Simulation summary

Calculations on L12 TiIr3 in Pm-3m (at 10 GPa) with vdW-DF2 yield a wavenumber of the lowest-lying optical phonon at the Brillouin zone centre (negative if imaginary) of 118.7 1/cm.